Computed values

Within HSE06+D3, an isolated sheet of H2O6P2Zr in P-3 (2 layers) is found to have an electron affinity (EA) of 1.5 eV.
Within SOGGA, a sheet of Sb2Te5 is found to have an electron affinity (EA) of 4.3 eV.